Relaxed structures from a DFT study of H at the Σ3 (111)[1-10] symmetric tilt grain boundary in bcc Ta

They can include metastable forms and reference structures, such as a clean host or a free molecule. Learned potentials proposed many of the starting structures, and made any amorphous part.

A periodic cell (1 H and 128 Ta atoms), relaxed in r2SCAN:
129
Lattice="13.2193 0 0 0 13.2193 0 0 0 13.2193" pbc="T T T"
Ta 0.001 0.001 0.003
Ta 3.305 0 0.005
Ta 6.61 0.001 0.003
Ta 9.915 -0.001 0.004
Ta 0.003 3.304 0.003
Ta 3.305 3.305 0.006
Ta 6.608 3.304 0.003
Ta 9.915 3.299 0.001
Ta 0.003 6.611 0.005
Ta 3.305 6.611 0.004
Ta 6.608 6.611 0.005
Ta 9.915 6.606 0.003
Ta -0.001 9.913 0.004
Ta 3.305 9.914 0.004
Ta 6.611 9.913 0.004
Ta 9.915 9.914 0.005
Ta 8.258 4.948 1.646
Ta 11.572 4.948 1.646
Ta 1.655 1.652 1.657
Ta 4.956 1.652 1.657
Ta 8.261 1.652 1.657
Ta 11.569 1.652 1.657
Ta 1.654 4.96 1.659
Ta 4.957 4.96 1.659
Ta 1.654 8.262 1.656
Ta 4.957 8.262 1.656
Ta 8.264 8.262 1.655
Ta 11.566 8.262 1.654
Ta 1.655 11.568 1.655
Ta 4.956 11.568 1.655
Ta 8.265 11.571 1.654
Ta 11.565 11.571 1.654
Ta 0.002 0.001 3.309
Ta 3.305 0.002 3.31
Ta 6.609 0.001 3.309
Ta 9.915 0.004 3.308
Ta 0.004 3.301 3.311
Ta 3.305 3.306 3.309
Ta 6.607 3.301 3.311
Ta 9.915 3.299 3.308
Ta 0.005 6.609 3.311
Ta 3.305 6.611 3.308
Ta 6.606 6.609 3.312
Ta 9.915 6.574 3.255
Ta 0.012 9.925 3.306
Ta 3.305 9.915 3.309
Ta 6.599 9.925 3.306
Ta 9.915 9.938 3.301
Ta 8.261 1.649 4.962
Ta 11.569 1.649 4.962
Ta 1.655 1.654 4.962
Ta 4.956 1.654 4.962
Ta 8.252 4.934 4.963
Ta 11.578 4.934 4.963
Ta 1.654 4.957 4.962
Ta 4.957 4.957 4.962
H 9.915 7.434 4.962
Ta 1.655 8.266 4.962
Ta 4.956 8.266 4.962
Ta 8.207 8.299 4.963
Ta 11.623 8.299 4.963
Ta 1.658 11.574 4.963
Ta 4.953 11.574 4.963
Ta 8.26 11.573 4.963
Ta 11.57 11.573 4.962
Ta 0.001 0.002 6.616
Ta 3.305 0.003 6.615
Ta 6.61 0.002 6.616
Ta 9.915 0.004 6.617
Ta 0.004 3.302 6.613
Ta 3.305 3.307 6.615
Ta 6.607 3.302 6.613
Ta 9.915 3.3 6.617
Ta 0.005 6.609 6.614
Ta 3.305 6.611 6.617
Ta 6.606 6.609 6.614
Ta 0.013 9.925 6.619
Ta 3.305 9.915 6.616
Ta 6.598 9.925 6.619
Ta 9.915 9.938 6.624
Ta 9.915 6.574 6.671
Ta 1.655 1.652 8.268
Ta 4.956 1.652 8.268
Ta 8.262 1.651 8.268
Ta 11.568 1.651 8.268
Ta 8.258 4.948 8.279
Ta 11.572 4.948 8.279
Ta 1.654 4.959 8.267
Ta 4.957 4.96 8.267
Ta 1.653 8.261 8.27
Ta 4.957 8.261 8.27
Ta 8.264 8.263 8.271
Ta 11.566 8.263 8.271
Ta 1.655 11.569 8.27
Ta 4.956 11.569 8.27
Ta 8.264 11.571 8.271
Ta 11.566 11.571 8.271
Ta 0.002 0 9.922
Ta 3.305 0 9.92
Ta 6.609 0 9.922
Ta 0.003 3.304 9.922
Ta 3.305 3.305 9.92
Ta 6.608 3.304 9.922
Ta 9.915 3.3 9.925
Ta 0.003 6.611 9.92
Ta 3.305 6.611 9.92
Ta 6.609 6.611 9.92
Ta 9.915 6.606 9.922
Ta 0 9.913 9.921
Ta 3.305 9.914 9.921
Ta 6.611 9.913 9.921
Ta 9.915 9.915 9.921
Ta 9.915 13.218 9.922
Ta 1.653 1.653 11.572
Ta 4.958 1.653 11.572
Ta 8.262 1.651 11.572
Ta 11.568 1.65 11.572
Ta 1.655 4.958 11.572
Ta 4.956 4.958 11.572
Ta 8.261 4.958 11.572
Ta 11.569 4.958 11.572
Ta 1.654 8.262 11.572
Ta 4.957 8.262 11.572
Ta 8.261 8.261 11.572
Ta 11.569 8.261 11.572
Ta 1.653 11.566 11.572
Ta 4.958 11.566 11.572
Ta 8.262 11.565 11.572
Ta 11.569 11.565 11.572

A periodic cell (1 H and 127 Ta atoms), relaxed in r2SCAN:
128
Lattice="13.2193 0 0 0 13.2193 0 0 0 13.2193" pbc="T T T"
Ta 3.396 0.001 0
Ta 6.611 0.001 0
Ta 9.853 0.001 0
H 11.775 0 0
Ta 3.294 3.282 0
Ta 6.618 3.296 0
Ta 9.944 3.289 -0.001
Ta 0.009 3.393 0
Ta 0.013 6.61 0
Ta 3.307 6.61 0
Ta 6.621 6.61 0
Ta 9.932 6.61 0
Ta 0.009 9.828 -0.001
Ta 3.295 9.938 -0.001
Ta 6.618 9.924 -0.001
Ta 9.944 9.931 0.001
Ta 1.578 1.566 1.567
Ta 11.657 1.593 1.593
Ta 4.964 4.954 1.649
Ta 8.276 4.953 1.648
Ta 4.964 8.266 1.648
Ta 8.275 8.267 1.648
Ta 11.657 11.627 1.592
Ta 1.579 11.653 1.567
Ta 4.956 1.662 1.662
Ta 8.28 1.657 1.657
Ta 1.676 4.946 1.661
Ta 11.569 4.945 1.663
Ta 1.675 8.274 1.661
Ta 11.57 8.274 1.663
Ta 4.956 11.559 1.66
Ta 8.279 11.564 1.655
Ta 3.294 0 3.282
Ta 6.618 0.001 3.296
Ta 9.945 0 3.289
Ta 0.011 3.287 3.288
Ta 3.298 3.287 3.285
Ta 6.62 3.298 3.298
Ta 9.947 3.291 3.29
Ta 0.014 6.611 3.293
Ta 3.312 6.611 3.301
Ta 6.621 6.61 3.306
Ta 9.93 6.611 3.298
Ta 0.012 9.932 3.287
Ta 3.299 9.933 3.286
Ta 6.62 9.922 3.297
Ta 9.946 9.929 3.289
Ta 0.009 0.001 3.393
Ta 1.677 1.661 4.947
Ta 11.569 1.664 4.946
Ta 1.675 11.558 4.947
Ta 11.569 11.556 4.946
Ta 8.276 1.649 4.951
Ta 4.963 1.65 4.953
Ta 1.661 4.955 4.954
Ta 4.968 4.955 4.956
Ta 8.275 4.956 4.957
Ta 11.583 4.955 4.955
Ta 1.661 8.265 4.953
Ta 4.969 8.266 4.955
Ta 8.274 8.265 4.955
Ta 11.583 8.265 4.953
Ta 4.964 11.571 4.952
Ta 8.276 11.572 4.951
Ta 0.013 0.001 6.609
Ta 3.309 0.001 6.609
Ta 6.621 0.001 6.609
Ta 9.93 0 6.609
Ta 0.014 3.296 6.609
Ta 3.312 3.301 6.611
Ta 6.621 3.305 6.61
Ta 9.931 3.298 6.611
Ta 0.01 6.61 6.609
Ta 3.321 6.61 6.609
Ta 6.622 6.61 6.609
Ta 9.926 6.61 6.609
Ta 0.014 9.924 6.61
Ta 3.312 9.919 6.608
Ta 6.621 9.915 6.609
Ta 9.931 9.922 6.607
Ta 4.964 1.649 8.266
Ta 8.276 1.648 8.268
Ta 1.675 1.662 8.272
Ta 11.569 1.664 8.273
Ta 1.661 4.955 8.265
Ta 4.969 4.954 8.264
Ta 8.274 4.955 8.263
Ta 11.583 4.955 8.265
Ta 1.661 8.265 8.264
Ta 4.968 8.265 8.263
Ta 8.275 8.265 8.262
Ta 11.583 8.265 8.264
Ta 1.677 11.559 8.271
Ta 4.963 11.57 8.265
Ta 8.276 11.571 8.267
Ta 11.569 11.556 8.273
Ta 0.009 0 9.825
Ta 3.294 0.001 9.937
Ta 6.618 0 9.923
Ta 9.945 0.001 9.93
Ta 0.012 3.288 9.931
Ta 3.299 3.287 9.933
Ta 6.62 3.298 9.921
Ta 9.946 3.291 9.929
Ta 0.014 6.609 9.925
Ta 3.312 6.609 9.918
Ta 6.621 6.61 9.912
Ta 9.93 6.61 9.921
Ta 0.011 9.933 9.93
Ta 3.298 9.934 9.933
Ta 6.62 9.922 9.921
Ta 9.947 9.929 9.929
Ta 11.658 1.593 11.627
Ta 4.956 1.661 11.558
Ta 8.279 1.656 11.563
Ta 1.675 4.947 11.558
Ta 11.57 4.946 11.555
Ta 4.964 4.954 11.57
Ta 8.275 4.953 11.571
Ta 1.676 8.275 11.558
Ta 4.964 8.266 11.569
Ta 8.276 8.267 11.57
Ta 11.569 8.276 11.556
Ta 4.956 11.559 11.557
Ta 8.28 11.563 11.561
Ta 11.657 11.627 11.626
Ta 1.579 1.568 11.652
Ta 1.578 11.654 11.651

A periodic cell (1 H and 118 Ta atoms), relaxed in r2SCAN with the first 15 atoms held:
119
Lattice="9.3474 0 0 4.6737 8.0951 0 0 0 28.5503" pbc="T T T"
Ta 2.171 1.253 0
Ta 7.177 1.253 0
Ta 4.674 2.698 0
Ta 9.347 3.693 0
Ta 4.674 5.588 0
Ta 7.872 6.249 0
Ta 10.823 6.249 0
Ta 0 0 1.422
Ta 4.674 0.102 1.476
Ta 2.425 3.997 1.476
Ta 6.923 3.997 1.476
Ta 0 0 27.129
Ta 4.674 0.102 27.075
Ta 2.425 3.997 27.075
Ta 6.923 3.997 27.075
Ta 9.349 2.572 2.453
Ta 6.901 6.807 2.452
Ta 11.794 6.808 2.453
Ta 4.676 2.696 2.592
Ta 9.348 5.397 2.681
Ta 2.37 1.367 3.312
Ta 6.981 1.367 3.314
Ta 4.674 5.358 3.309
Ta 7.047 4.066 4.297
Ta 11.652 4.066 4.297
Ta 4.675 8.093 4.271
Ta 9.348 8.057 4.299
Ta 9.349 2.673 5.237
Ta 6.99 6.756 5.235
Ta 11.707 6.757 5.237
Ta 4.675 2.697 5.333
Ta 9.346 5.396 6.062
Ta 2.34 1.348 6.184
Ta 7.01 1.347 6.187
Ta 4.675 5.391 6.181
Ta 2.34 4.049 7.13
Ta 7.011 4.045 7.133
Ta 4.675 8.09 7.13
Ta 9.348 8.093 7.133
Ta 9.351 2.7 8.074
Ta 7.015 6.744 8.076
Ta 11.682 6.747 8.082
Ta 4.678 2.694 8.205
Ta 9.35 5.394 8.931
Ta 2.321 1.336 9.027
Ta 7.033 1.333 9.037
Ta 4.675 5.42 9.027
Ta 4.677 0.036 9.977
Ta 2.372 4.03 9.967
Ta 6.981 4.027 9.971
Ta 4.683 8.09 9.984
Ta 9.363 2.744 10.918
Ta 7.034 6.724 10.953
Ta 11.652 6.727 10.956
Ta 4.667 2.699 11.577
Ta 9.34 5.406 11.673
Ta 2.252 1.276 11.807
Ta 7.083 1.271 11.826
Ta 4.67 5.517 11.812
H 8.769 1.875 12.643
Ta 7.069 4.112 12.799
Ta 11.589 4.096 12.798
Ta 9.339 7.992 12.808
Ta 4.688 8.088 12.865
Ta 6.849 6.825 14.241
Ta 3.174 1.844 14.284
Ta 6.098 1.86 14.289
Ta 4.658 4.419 14.274
Ta 9.348 5.386 14.267
Ta 11.844 6.842 14.27
Ta 9.366 2.518 14.428
Ta 4.679 8.079 15.705
Ta 7.084 4.091 15.759
Ta 11.603 4.1 15.766
Ta 9.339 7.988 15.758
Ta 2.218 1.294 16.749
Ta 7.121 1.284 16.731
Ta 4.67 5.516 16.747
Ta 9.344 5.38 16.862
Ta 4.669 2.694 16.967
Ta 9.342 2.729 17.608
Ta 7.043 6.718 17.597
Ta 11.645 6.724 17.593
Ta 4.671 0.034 18.578
Ta 2.369 4.026 18.589
Ta 6.972 4.023 18.583
Ta 4.67 8.088 18.559
Ta 2.313 1.331 19.527
Ta 7.027 1.331 19.523
Ta 4.672 5.417 19.528
Ta 9.343 5.394 19.613
Ta 4.671 2.694 20.349
Ta 9.345 2.698 20.471
Ta 7.01 6.74 20.469
Ta 11.68 6.741 20.468
Ta 7.009 4.043 21.42
Ta 11.682 4.045 21.42
Ta 4.672 8.091 21.419
Ta 9.346 8.09 21.415
Ta 2.337 1.345 22.367
Ta 7.007 1.345 22.366
Ta 4.672 5.39 22.369
Ta 9.346 5.394 22.49
Ta 4.673 2.694 23.217
Ta 9.345 2.671 23.313
Ta 6.988 6.755 23.312
Ta 11.705 6.756 23.313
Ta 7.043 4.065 24.254
Ta 11.649 4.066 24.254
Ta 4.673 8.092 24.279
Ta 9.347 8.053 24.253
Ta 2.368 1.365 25.239
Ta 6.979 1.365 25.238
Ta 4.673 5.358 25.241
Ta 9.348 5.396 25.87
Ta 4.674 2.695 25.958
Ta 9.347 2.572 26.098
Ta 6.9 6.807 26.097
Ta 11.795 6.807 26.098

A periodic cell (1 H and 118 Ta atoms), relaxed in r2SCAN with the first 15 atoms held:
119
Lattice="9.3474 0 0 4.6737 8.0951 0 0 0 28.5503" pbc="T T T"
Ta 2.171 1.253 0
Ta 7.177 1.253 0
Ta 4.674 2.698 0
Ta 9.347 3.693 0
Ta 4.674 5.588 0
Ta 7.872 6.249 0
Ta 10.823 6.249 0
Ta 0 0 1.422
Ta 4.674 0.102 1.476
Ta 2.425 3.997 1.476
Ta 6.923 3.997 1.476
Ta 0 0 27.129
Ta 4.674 0.102 27.075
Ta 2.425 3.997 27.075
Ta 6.923 3.997 27.075
Ta 9.348 2.573 2.454
Ta 6.901 6.808 2.453
Ta 11.794 6.808 2.453
Ta 4.675 2.696 2.592
Ta 9.347 5.397 2.68
Ta 2.369 1.368 3.313
Ta 6.98 1.367 3.314
Ta 4.674 5.36 3.31
Ta 0 0 4.272
Ta 7.046 4.068 4.298
Ta 11.651 4.068 4.297
Ta 9.348 8.056 4.3
Ta 9.348 2.673 5.239
Ta 6.989 6.759 5.237
Ta 11.706 6.758 5.239
Ta 4.673 2.698 5.333
Ta 9.345 5.397 6.064
Ta 2.339 1.35 6.186
Ta 7.007 1.35 6.188
Ta 4.674 5.394 6.181
Ta 9.347 0.001 7.133
Ta 2.339 4.05 7.13
Ta 7.008 4.048 7.133
Ta 9.347 8.093 7.135
Ta 9.349 2.703 8.076
Ta 7.014 6.746 8.079
Ta 11.682 6.746 8.082
Ta 4.674 2.695 8.205
Ta 9.35 5.396 8.937
Ta 2.316 1.336 9.028
Ta 7.03 1.332 9.035
Ta 4.676 5.424 9.026
Ta 0.006 0.002 9.997
Ta 4.677 0.038 9.976
Ta 2.379 4.023 9.966
Ta 6.975 4.029 9.96
Ta 9.362 2.744 10.925
Ta 7.043 6.724 10.955
Ta 11.654 6.713 10.95
Ta 4.672 2.695 11.609
Ta 9.35 5.41 11.691
Ta 2.226 1.281 11.816
Ta 7.094 1.259 11.822
Ta 4.681 5.523 11.813
H 8.324 2.552 12.645
Ta 7.081 4.111 12.8
Ta 11.597 4.102 12.799
Ta 9.341 7.992 12.804
Ta 4.685 8.066 12.856
Ta 6.845 6.824 14.235
Ta 3.178 1.845 14.285
Ta 6.098 1.845 14.293
Ta 4.666 4.411 14.278
Ta 9.36 5.398 14.287
Ta 11.846 6.85 14.265
Ta 9.393 2.497 14.366
Ta 4.682 8.084 15.704
Ta 7.092 4.088 15.754
Ta 11.603 4.099 15.764
Ta 9.339 7.989 15.762
Ta 2.223 1.291 16.746
Ta 7.123 1.28 16.73
Ta 4.675 5.517 16.74
Ta 9.347 5.384 16.878
Ta 4.671 2.693 16.965
Ta 9.347 2.727 17.599
Ta 7.044 6.719 17.596
Ta 11.651 6.726 17.593
Ta 4.674 0.033 18.581
Ta 2.371 4.026 18.587
Ta 6.974 4.021 18.579
Ta 4.673 8.09 18.556
Ta 2.315 1.332 19.527
Ta 7.032 1.331 19.521
Ta 4.675 5.418 19.524
Ta 9.345 5.392 19.619
Ta 4.673 2.695 20.345
Ta 9.347 2.697 20.469
Ta 7.011 6.74 20.47
Ta 11.683 6.742 20.468
Ta 2.336 4.045 21.419
Ta 7.01 4.043 21.418
Ta 4.673 8.091 21.418
Ta 9.347 8.091 21.416
Ta 2.338 1.346 22.367
Ta 7.009 1.346 22.365
Ta 4.674 5.39 22.368
Ta 9.347 5.394 22.49
Ta 4.674 2.695 23.216
Ta 9.346 2.671 23.312
Ta 6.989 6.755 23.312
Ta 11.706 6.756 23.313
Ta 7.043 4.065 24.253
Ta 11.649 4.066 24.253
Ta 4.674 8.092 24.279
Ta 9.347 8.054 24.252
Ta 2.368 1.366 25.238
Ta 6.979 1.365 25.238
Ta 4.674 5.357 25.24
Ta 9.348 5.396 25.87
Ta 4.674 2.695 25.957
Ta 9.347 2.572 26.097
Ta 6.901 6.807 26.096
Ta 11.795 6.807 26.097

A periodic cell (1 H and 118 Ta atoms), relaxed in r2SCAN with the first 15 atoms held:
119
Lattice="9.3474 0 0 4.6737 8.0951 0 0 0 28.5503" pbc="T T T"
Ta 2.171 1.253 0
Ta 7.177 1.253 0
Ta 4.674 2.698 0
Ta 9.347 3.693 0
Ta 4.674 5.588 0
Ta 7.872 6.249 0
Ta 10.823 6.249 0
Ta 0 0 1.422
Ta 4.674 0.102 1.476
Ta 2.425 3.997 1.476
Ta 6.923 3.997 1.476
Ta 0 0 27.129
Ta 4.674 0.102 27.075
Ta 2.425 3.997 27.075
Ta 6.923 3.997 27.075
Ta 9.349 2.571 2.453
Ta 6.9 6.809 2.452
Ta 11.794 6.808 2.453
Ta 4.675 2.696 2.592
Ta 9.346 5.396 2.68
Ta 2.369 1.367 3.315
Ta 6.981 1.366 3.317
Ta 4.674 5.36 3.312
Ta 7.05 4.069 4.297
Ta 11.651 4.067 4.296
Ta 4.675 8.093 4.275
Ta 9.348 8.056 4.298
Ta 9.35 2.671 5.242
Ta 6.99 6.76 5.239
Ta 11.705 6.758 5.237
Ta 4.677 2.7 5.321
Ta 9.348 5.397 6.066
Ta 2.337 1.349 6.192
Ta 7.013 1.349 6.19
Ta 4.676 5.396 6.185
Ta 7.021 4.048 7.133
Ta 11.681 4.053 7.124
Ta 4.679 8.094 7.14
Ta 9.351 8.092 7.138
Ta 9.354 2.693 8.091
Ta 7.013 6.742 8.09
Ta 11.685 6.744 8.086
Ta 4.695 2.703 8.16
Ta 9.348 5.391 8.946
Ta 2.313 1.317 9.043
Ta 7.032 1.331 9.033
Ta 4.678 5.425 9.03
H 3.666 2.517 9.854
Ta 2.348 4.045 9.975
Ta 6.98 4.023 9.977
Ta 4.671 8.085 10.007
Ta 9.358 8.086 9.979
Ta 9.346 2.728 10.975
Ta 7.043 6.713 10.971
Ta 11.645 6.718 10.963
Ta 4.67 2.685 11.642
Ta 9.343 5.386 11.696
Ta 7.112 1.28 11.818
Ta 4.675 5.511 11.816
Ta 2.194 1.252 11.872
Ta 7.098 4.086 12.809
Ta 11.59 4.081 12.808
Ta 9.337 7.982 12.81
Ta 13.995 8.073 12.866
Ta 3.206 1.843 14.291
Ta 6.151 1.832 14.282
Ta 9.342 2.49 14.278
Ta 4.672 4.397 14.279
Ta 9.342 5.383 14.292
Ta 6.836 6.83 14.274
Ta 11.838 6.827 14.29
Ta 4.669 8.084 15.71
Ta 7.096 4.088 15.759
Ta 11.594 4.088 15.761
Ta 9.344 7.984 15.761
Ta 2.224 1.279 16.739
Ta 7.118 1.28 16.739
Ta 4.672 5.513 16.736
Ta 9.348 5.392 16.883
Ta 4.672 2.69 16.966
Ta 9.347 2.729 17.596
Ta 7.041 6.72 17.596
Ta 11.653 6.721 17.598
Ta 4.673 0.032 18.584
Ta 2.371 4.021 18.583
Ta 6.976 4.022 18.582
Ta 4.674 8.089 18.556
Ta 2.314 1.331 19.523
Ta 7.032 1.332 19.523
Ta 4.673 5.416 19.522
Ta 9.347 5.391 19.622
Ta 4.672 2.693 20.345
Ta 9.347 2.696 20.468
Ta 7.011 6.74 20.469
Ta 11.683 6.74 20.47
Ta 2.336 4.043 21.418
Ta 7.01 4.043 21.417
Ta 4.673 8.09 21.418
Ta 9.347 8.091 21.418
Ta 2.337 1.345 22.366
Ta 7.009 1.346 22.366
Ta 4.673 5.389 22.367
Ta 9.347 5.393 22.492
Ta 4.673 2.695 23.216
Ta 9.347 2.67 23.312
Ta 6.988 6.755 23.312
Ta 11.706 6.755 23.313
Ta 7.044 4.065 24.253
Ta 11.649 4.065 24.253
Ta 4.673 8.092 24.279
Ta 9.347 8.054 24.253
Ta 2.368 1.366 25.239
Ta 6.979 1.366 25.238
Ta 4.673 5.358 25.239
Ta 9.348 5.396 25.87
Ta 4.674 2.695 25.957
Ta 9.347 2.572 26.098
Ta 6.901 6.807 26.097
Ta 11.794 6.807 26.097

A periodic cell (1 H and 118 Ta atoms), relaxed in r2SCAN with the first 15 atoms held:
119
Lattice="9.3474 0 0 4.6737 8.0951 0 0 0 28.5503" pbc="T T T"
Ta 2.171 1.253 0
Ta 7.177 1.253 0
Ta 4.674 2.698 0
Ta 9.347 3.693 0
Ta 4.674 5.588 0
Ta 7.872 6.249 0
Ta 10.823 6.249 0
Ta 0 0 1.422
Ta 4.674 0.102 1.476
Ta 2.425 3.997 1.476
Ta 6.923 3.997 1.476
Ta 0 0 27.129
Ta 4.674 0.102 27.075
Ta 2.425 3.997 27.075
Ta 6.923 3.997 27.075
Ta 9.349 2.571 2.454
Ta 6.901 6.807 2.454
Ta 11.794 6.806 2.455
Ta 4.673 2.693 2.593
Ta 9.347 5.395 2.679
Ta 2.368 1.364 3.315
Ta 6.979 1.365 3.312
Ta 4.674 5.356 3.311
Ta 7.045 4.064 4.3
Ta 11.649 4.063 4.298
Ta 4.672 8.091 4.273
Ta 9.346 8.052 4.298
Ta 9.347 2.668 5.24
Ta 6.987 6.754 5.24
Ta 11.703 6.752 5.24
Ta 4.671 2.693 5.333
Ta 9.345 5.391 6.065
Ta 2.335 1.343 6.187
Ta 7.006 1.344 6.184
Ta 4.671 5.386 6.183
Ta 2.331 4.037 7.136
Ta 7.007 4.041 7.137
Ta 4.671 8.088 7.134
Ta 9.34 8.088 7.135
Ta 9.345 2.692 8.088
Ta 7.007 6.74 8.086
Ta 11.675 6.735 8.076
Ta 4.665 2.687 8.203
Ta 9.343 5.388 8.937
Ta 2.306 1.326 9.034
Ta 7.022 1.326 9.023
Ta 4.664 5.409 9.023
Ta 4.658 0.029 9.974
Ta 2.36 4.01 9.975
Ta 6.971 4.018 9.969
Ta 14.012 8.084 9.99
Ta 11.645 6.717 10.946
Ta 9.345 2.724 10.961
Ta 7.036 6.721 10.959
Ta 4.661 2.683 11.578
Ta 9.347 5.392 11.68
Ta 7.101 1.291 11.793
Ta 4.672 5.494 11.795
Ta 2.215 1.272 11.876
Ta 7.109 4.096 12.796
Ta 11.605 4.091 12.799
Ta 9.356 7.992 12.801
Ta 13.956 8.051 12.831
H 1.485 0.845 13.755
Ta 6.195 1.842 14.277
Ta 3.301 1.895 14.298
Ta 9.347 2.494 14.254
Ta 4.7 4.426 14.276
Ta 9.343 5.382 14.274
Ta 6.839 6.83 14.252
Ta 11.831 6.819 14.291
Ta 14.014 8.087 15.704
Ta 7.111 4.099 15.758
Ta 11.61 4.093 15.755
Ta 9.358 7.995 15.755
Ta 2.242 1.29 16.741
Ta 7.13 1.287 16.743
Ta 4.684 5.523 16.738
Ta 9.363 5.402 16.868
Ta 4.689 2.701 16.976
Ta 9.361 2.738 17.59
Ta 7.055 6.729 17.59
Ta 11.667 6.73 17.596
Ta 0.013 0.003 18.552
Ta 4.684 0.039 18.579
Ta 2.382 4.028 18.579
Ta 6.989 4.03 18.581
Ta 2.329 1.339 19.52
Ta 7.042 1.339 19.523
Ta 4.685 5.422 19.522
Ta 9.358 5.398 19.614
Ta 4.684 2.699 20.348
Ta 9.358 2.703 20.465
Ta 7.022 6.747 20.466
Ta 11.692 6.746 20.466
Ta 0.008 0 21.415
Ta 4.682 0 21.417
Ta 2.345 4.048 21.417
Ta 7.02 4.049 21.416
Ta 2.346 1.35 22.363
Ta 7.017 1.35 22.364
Ta 4.682 5.393 22.366
Ta 9.354 5.397 22.488
Ta 4.681 2.698 23.216
Ta 9.354 2.673 23.31
Ta 6.995 6.758 23.31
Ta 11.713 6.758 23.31
Ta 0.005 -0.001 24.278
Ta 7.05 4.067 24.253
Ta 11.654 4.068 24.253
Ta 9.352 8.056 24.252
Ta 2.372 1.367 25.238
Ta 6.983 1.367 25.237
Ta 4.677 5.359 25.238
Ta 9.349 5.397 25.872
Ta 4.677 2.696 25.957
Ta 9.35 2.572 26.097
Ta 6.902 6.809 26.096
Ta 11.796 6.807 26.096

A periodic cell (1 H and 118 Ta atoms), relaxed in r2SCAN with the first 15 atoms held:
119
Lattice="9.3474 0 0 4.6737 8.0951 0 0 0 28.5503" pbc="T T T"
Ta 2.171 1.253 0
Ta 7.177 1.253 0
Ta 4.674 2.698 0
Ta 9.347 3.693 0
Ta 4.674 5.588 0
Ta 7.872 6.249 0
Ta 10.823 6.249 0
Ta 0 0 1.422
Ta 4.674 0.102 1.476
Ta 2.425 3.997 1.476
Ta 6.923 3.997 1.476
Ta 0 0 27.129
Ta 4.674 0.102 27.075
Ta 2.425 3.997 27.075
Ta 6.923 3.997 27.075
Ta 9.348 2.571 2.452
Ta 6.901 6.807 2.453
Ta 11.794 6.807 2.453
Ta 4.673 2.696 2.592
Ta 9.348 5.396 2.68
Ta 2.369 1.366 3.312
Ta 6.979 1.366 3.308
Ta 4.674 5.359 3.31
Ta 0 -0.001 4.271
Ta 7.046 4.067 4.295
Ta 11.651 4.066 4.298
Ta 9.348 8.055 4.298
Ta 9.348 2.675 5.237
Ta 6.99 6.756 5.237
Ta 11.708 6.757 5.239
Ta 4.675 2.696 5.331
Ta 9.349 5.396 6.062
Ta 2.339 1.349 6.181
Ta 7.01 1.35 6.181
Ta 4.675 5.391 6.182
Ta 2.338 4.048 7.136
Ta 7.012 4.047 7.129
Ta 4.673 8.093 7.131
Ta 9.352 8.094 7.134
Ta 9.346 2.704 8.077
Ta 7.015 6.742 8.075
Ta 11.684 6.742 8.08
Ta 4.678 2.698 8.201
Ta 9.35 5.397 8.937
Ta 2.313 1.339 9.011
Ta 7.034 1.334 9.026
Ta 4.674 5.42 9.027
Ta 4.676 0.037 9.968
Ta 2.37 4.017 9.974
Ta 6.974 4.029 9.968
Ta 4.675 8.094 9.993
Ta 7.044 6.711 10.923
Ta 9.337 2.744 10.951
Ta 11.658 6.724 10.954
Ta 4.684 2.706 11.602
Ta 9.353 5.4 11.688
Ta 2.224 1.311 11.781
Ta 7.127 1.281 11.814
Ta 4.678 5.526 11.822
Ta 7.101 4.094 12.801
Ta 11.602 4.094 12.803
Ta 9.404 7.987 12.799
Ta 14.013 8.093 12.846
H 2.857 0.191 13.277
Ta 11.855 6.841 14.248
Ta 6.164 1.844 14.28
Ta 3.241 1.886 14.288
Ta 9.348 2.5 14.27
Ta 4.684 4.409 14.288
Ta 9.347 5.382 14.285
Ta 6.808 6.766 14.36
Ta 4.671 8.083 15.703
Ta 7.099 4.077 15.77
Ta 11.593 4.101 15.761
Ta 9.364 7.994 15.772
Ta 2.222 1.284 16.731
Ta 7.123 1.279 16.743
Ta 4.681 5.516 16.747
Ta 9.339 5.397 16.879
Ta 4.669 2.696 16.961
Ta 9.35 2.734 17.596
Ta 7.041 6.723 17.599
Ta 11.647 6.724 17.6
Ta 4.671 0.041 18.586
Ta 2.371 4.024 18.582
Ta 6.977 4.023 18.592
Ta 4.674 8.091 18.558
Ta 2.312 1.336 19.524
Ta 7.034 1.333 19.528
Ta 4.671 5.42 19.529
Ta 9.348 5.396 19.62
Ta 4.673 2.695 20.347
Ta 9.347 2.7 20.469
Ta 7.011 6.744 20.47
Ta 11.682 6.744 20.472
Ta 2.336 4.046 21.418
Ta 7.012 4.045 21.421
Ta 4.674 8.093 21.42
Ta 9.346 8.093 21.42
Ta 2.338 1.348 22.367
Ta 7.01 1.347 22.369
Ta 4.674 5.391 22.37
Ta 9.348 5.395 22.491
Ta 4.673 2.696 23.217
Ta 9.348 2.672 23.313
Ta 6.989 6.757 23.313
Ta 11.706 6.756 23.314
Ta 7.044 4.065 24.254
Ta 11.649 4.067 24.255
Ta 4.673 8.093 24.281
Ta 9.348 8.055 24.254
Ta 2.368 1.366 25.239
Ta 6.979 1.366 25.24
Ta 4.674 5.358 25.24
Ta 9.348 5.396 25.871
Ta 4.674 2.696 25.958
Ta 9.347 2.572 26.099
Ta 6.901 6.807 26.096
Ta 11.795 6.807 26.098
